With PBEsol, we obtain for La2Co3AgSi4 [C222, no. 21] (remark: doubtful: the cell and its end members may not have kept one structure) a mixing energy relative to LaAg2Si2 and LaCo2Si2 in the I4/mmm structure of 76.86 meV/atom.